formula & symmetry & case & functional & exfoliation energy at the HSE06+MBD-FI level [meV/Å²] \\
\hline
GaAlSe3 & P31c & scheme: MBD-FI, parts: layers & HSE06+MBD-FI (on r2SCAN+rVV10's structures) & 16.4 \\
2H-niobium disulfide & P6$_3$/mmc & scheme: MBD-FI, parts: layers & HSE06+MBD-FI (on r2SCAN+rVV10's structures) & 21.2 \\
hafnium tritelluride (HfTe$_3$) & P2$_1$/m & scheme: MBD-FI, parts: layers & HSE06+MBD-FI (on r2SCAN+D4's structures) & 23.7 \\
CdP2O6N2H6 & P-3 & scheme: MBD-FI, parts: layers & HSE06+MBD-FI (on r2SCAN+D4's structures) & 111.4 \\
Hf$_2$Te$_{11}$ & C2/m & scheme: MBD-FI, parts: layers & HSE06+MBD-FI (on r2SCAN+D4's structures) & 13.7 \\
TlO$_2$H & Cmc2$_1$ & scheme: MBD-FI, parts: layers & HSE06+MBD-FI (on r2SCAN+rVV10's structures) & 46.3 \\